First-principles data

[r2SCAN] Y6MnGa2 (P-62m): magnetic moment = 0.04 μB per atom
[HSE06] C₈H₁₂ClN₃O (P1̄): computed least direct gap = 4.73 eV, computed band gap with spin-orbit coupling = 4.65 eV
[r2SCAN] SrB2S4 (Cc): energy above hull = 9 meV/atom, cohesive energy = 4.81 eV/atom, density = 2.79 g/cm³
[r²SCAN+rVV10] C₁₃H₁₃F₃O₃S (Cc): electron density of states mass = 15 m_e, effective density of conduction states at 300 K = 1.5e+21 per cm³, distance to the next conduction band = 0.00 eV, hole mass = 38 m_e, hole density of states mass = 18 m_e, effective density of valence states at 300 K = 1.8e+21 per cm³
[r²SCAN+rVV10] Y₂AgSb₄ (P4̄m2): electrons per atom (filled shells, Sb 5p) = 3.6, band centre from the Fermi level (filled shells, Sb 5p) = -2.63 eV
[r²SCAN+U] CuNiPdO₄ (Imma): nearest neighbours (Cu–O) = 1.93 Å, nearest neighbours (Ni–O) = 2.00 Å, nearest neighbours (Pd–O) = 2.01 Å
[r²SCAN shifted to the HSE06 gap] Bi₂MgO₅ (P2₁/c): refractive index at long wavelengths = 2.23, electronic permittivity = 4.98, refractive index at 589 nm = 2.50, birefringence at long wavelengths = 0.204, birefringence at 589 nm = 0.380, onset of direct absorption at 1 per μm = 2.28 eV
[r2SCAN] Sc₅Co₂PdIn₂ (P4/mbm): nearest neighbours (Sc–Co) = 2.51 Å, nearest neighbours (Sc–Pd) = 2.84 Å, nearest neighbours (Co–In) = 2.98 Å
[r²SCAN+rVV10 shifted to the HSE06 gap] Hg₂ReBr₈ (C2/m): refractive index at 589 nm (at 16° from a) = 2.41, refractive index at 589 nm (at 15° from b) = 2.46, refractive index at 589 nm (at 3° from c) = 2.67
[r²SCAN+U] Sr₂UMoO₆ (P2₁/c): electron mass (along b) = 2.5 m_e, electron mass (at 7° from a) = 2.6 m_e, electron mass (at 7° from the normal to the ab plane) = 3.5 m_e
[r2SCAN] Sc₆O (P3̄1m) (remark: metallic, and in good metals electrons carry most of the heat): electronic thermal conductivity by Wiedemann Franz at 300 K = 10 W/(m K), bulk over shear modulus = 1.62, longitudinal sound speed = 6.40 km/s, transverse sound speed = 3.73 km/s, mean sound speed = 4.13 km/s, Debye temperature = 447 K, minimum lattice thermal conductivity = 1.0 W/(m K)
[r2SCAN] NaSr3PdO6 (R-3c): site moments (Pd) = 0.26 μB, site moments (O) = 0.11 μB
[r²SCAN+rVV10] SrGeF₄ (P4/nmm): electron density of states mass = 2.2 m_e, effective density of conduction states at 300 K = 8e+19 per cm³, distance to the next conduction band = 0.00 eV, hole mass = 3.5 m_e, hole density of states mass = 12 m_e, effective density of valence states at 300 K = 1.1e+21 per cm³
[r²SCAN+U] EuMoF6 (R-3): volume = 17.0 Å³ per atom
[r²SCAN+rVV10] As₂Se₃ (P2₁/m): elastic constant (C46) = -5.3 GPa
[r2SCAN] MnV₃S₆ (P6₃22): mean Bader basin volume (Mn) = 10.9 Å³, mean Bader basin volume (V) = 9.3 Å³, mean Bader basin volume (S) = 21.8 Å³
[r²SCAN+U] CuFe(PO₄)₂ (R3): electron effective mass = 5.20 electron masses
[r2SCAN] NbPd₁₅Sn₄ (P4/mmm): formation energy = -0.49 eV per atom
[r²SCAN shifted to the HSE06 gap] La(SH)₂Br (P2₁/m): refractive index at 589 nm (at 9° from c) = 2.14, refractive index at 589 nm (nearly perpendicular to the bc plane) = 2.14, refractive index at 589 nm (along b) = 2.17
[r2SCAN] CsTcF₅ (Imma): electron density of states mass = 4.4 m_e, effective density of conduction states at 300 K = 2.3e+20 per cm³, distance to the next conduction band of its spin = 0.33 eV, hole density of states mass = 38 m_e, effective density of valence states at 300 K = 5.9e+21 per cm³, distance to the next valence band of its spin = 0.56 eV
[r²SCAN with spin–orbit coupling] Ti₆Mn₅Ru (Immm): spin magnetisation = 0.30 T
[r²SCAN+U] CoMnFeO4 (P4122): gap slope with pressure = -9.9 meV/GPa, computed gap slope with log volume = 1.72 eV, computed least direct gap slope with log volume = 1.32 eV, log moment slope with log volume = 0.15, hydrostatic bulk modulus = 173 GPa
[r²SCAN+rVV10] MgPSe₂S (C2/m): gap slope with pressure = -52.6 meV/GPa, computed gap slope with log volume = 1.26 eV, computed least direct gap slope with log volume = 1.22 eV, hydrostatic bulk modulus = 24.0 GPa
[r2SCAN] CoGeAs (P2₁/c): log moment slope with log volume = 4.20, hydrostatic bulk modulus = 126 GPa